Simulation summary

decomposition of surface-bound cyclo[C(C(CH3)2)CH(O)CHC(CH2)CHCH] to adsorbed cyclo[C(C(CH2)(CH3))CH(O)CHC(CH2)CHCH] and adsorbed H over Ru(0001) by rev-vdW-DF2 → C–H distance in the transition state, breaking bond 1.39 angstrom, magnitude of the TS imaginary frequency with the slab atoms held fixed 590 cm-1, net charge on the adsorbate at the saddle point (Bader partitioning) -1.01 e, zero-point energy correction to the forward activation energy -0.13 eV
unsupported (100) nanosheet comprising 6 cationic layers of m-Hf0.5Zr0.5O2 (P21/c), Hf and Zr in alternate planes, with 1 × (O replaced by 2 F) on each face per 27 Å² cell by HSE06 on r²SCAN+rVV10 geometries (remark: not checked against measurements) → surface energy γ (mean of both faces, relative to the crystal and free HF and H2O at 0 K) 0.35 J m⁻², relative energy ΔE with the bulk m-phase (P21/c) and isolated HF and H2O at 0 K as reference states 100.5 meV per cation, E_sub per substitution of 2 F for one O on the pristine slab, using HF and producing H2O (negative when energetically favoured) -2.334 eV, magnitude of the vacuum-level offset between the two faces 0.13 eV, ΔIP vs. bare film (bulk VBM reference, mean of both surfaces) 1.29 eV
tungstenite (WS2) [P63/mmc], Ti_i, with the pure elements as reservoirs by DFT-HSE06 (remark: a lower state may be missing; a hybrid suits this metal reservoir poorly; not checked against measurements) → defect formation energy at mid-gap 1.28 eV, thermodynamically stable charge state at EF = E_VBM + Eg/2 2 e, formation energy (charge +2, Fermi level at VBM) -0.31 eV, formation energy (charge +1, Fermi level at VBM) 0.76 eV, formation energy (charge 0, Fermi level at VBM) 2.25 eV
polar orthorhombic (Pca21) HfO2 with Y on 6.25% of the cation sites and compensating vacancies on 1.56% of the O sites, (111) film at -1% biaxial strain, one quasi-random Hf30Y2O63 cell, single domain, axis 1 the long one and 3 along the polarization as counted from fluorite by DFT (LDA) (remark: not checked against measurements) → e33 -1.52 C m⁻², e31 -0.86 C m⁻², e32 -1.32 C m⁻², e15 -0.07 C m⁻², e24 0.71 C m⁻²
In2O3 (Ia-3) with Cl on 4.17% of the O sites (1.9×10²¹ cm⁻³), periodic array of neutral dopants, at the undoped r2SCAN lattice, no spin-orbit coupling by HSE06 on r²SCAN geometries (remark: not checked against measurements) → Fermi energy measured from the bottom of the conduction band 1.750 eV
gas-phase reaction Mo(EtCp)(CO)2(NO) → Mo(CO)2(NO) + EtCp by PBE0-D3(BJ) → shortest Mo-C distance to the leaving ligand in the reactant 2.351 angstrom, longest Mo–C distance to the leaving group in the reactant 2.375 angstrom, total bond order to the leaving ligand (Wiberg-Mayer analysis) 1.09, net Bader charge on the leaving group in the reactant -0.36 e, De to unrelaxed fragments 552 kJ mol⁻¹
bare TiN(100), bis(tert-butylimido)bis(dimethylamido)molybdenum adsorbed on a full inhibitor layer of pyridine (bound by pyridine → C5H4N* + ½ H2; 4.5 per nm²), less one molecule per cell,, 1.78 nm² cell by transition-state theory on r²SCAN+rVV10 (remark: not checked against measurements; with estimated vibrations) → log10(k_des/s⁻¹) for molecular desorption at 150 °C 12.3
the reaction SiF3I* → SiF3* + I* on Si-terminated CoSi2(111) by RPBE//rev-vdW-DF2 (remark: the reactant is unbound in this method, so this means little) → activation energy from the adsorbed reactant 0.74 eV
electron-attachment-induced fragmentation of vapor-phase BaI2 into BaI⁻ and neutral I by r²SCAN-D4//ωB97X-D3(BJ) (remark: not checked against measurements) → thermodynamic threshold (T = 0 K) 2.91 eV
HfF4(100) with one added HfF4 unit, reaction Hf* + 4 F* + C2H6(g) → HfF3(C2H5)(g) + HF(g) at the added Hf atom (originally bonded to 6 F), 1.52 nm² cell by r²SCAN+rVV10 (remark: this method missed its lab check on which materials etch) → overall reaction energy per atom removed 4.46 eV
gaseous GeFBr2, name: dibromofluorogermyl radical by B2GP-PLYP-D3(BJ)//ωB97X-D3(BJ) (remark: not checked against measurements) → IE_v 9.55 eV, adiabatic ionization energy 8.50 eV, vertical electron affinity EA_v 2.94 eV, adiabatic electron affinity 3.79 eV, vertical photodetachment energy of the anion 4.34 eV
Cl-saturated Si(001)-(2×1) surface, reaction GeCl2(g) + Cl* → GeCl3* (insertion in a surface bond) at a surface Ge atom next to Si, 2.36 nm² cell by transition-state theory on HSE06-D3(BJ)//r²SCAN+rVV10 with a ωB97M-V cluster correction (remark: not checked against measurements) → log10 surface reaction rate constant (s⁻¹, from the adsorbed state, 800 °C) 7.6, log10 surface reaction rate constant (s⁻¹, from the adsorbed state, 1000 °C) 8.2